{"formula": "LiSr₃SbO₆", "sg": "R3̄c, No. 167", "xc": "GGA-PBE", "volume [Å³ per atom]": 14.5}
{"formula": "Na₂Au₂TeSe", "sg": "P4mm, No. 99", "case": "at 1.5 GPa", "xc": "LDA", "volume [Å³ per atom]": 21.1}
{"formula": "TiTa", "sg": "Cmmm, No. 65", "case": "ε_biax = +2% in the (001) plane", "xc": "GGA-PBEsol", "volume [Å³ per atom]": 17.2}
{"formula": "GeSi₂", "sg": "P3̄m1, No. 164", "case": "uniaxially strained by +1.2% along [11̄00]", "xc": "PET-MAD-S 1.6 (machine-learned potential)", "volume [Å³ per atom]": 21.1}
{"formula": "W3AlMo2N6", "sg": "Cm", "xc": "PET-MAD-S 1.6 (machine-learned potential)", "volume [Å³ per atom]": 9.9}
{"formula": "W₂Pt", "sg": "Fm3̄m, No. 225", "xc": "r²SCAN", "volume [Å³ per atom]": 18.5}
{"formula": "Ge₃Sn₂C₃", "sg": "P3m1, No. 156", "xc": "rev-vdW-DF2", "volume [Å³ per atom]": 16.4}
{"formula": "Ga₂AlN₂P", "sg": "P3m1, No. 156", "case": "ε_biax = +0.75% in the (0001) plane", "xc": "PET-MAD-S 1.6 (machine-learned potential)", "volume [Å³ per atom]": 13.8}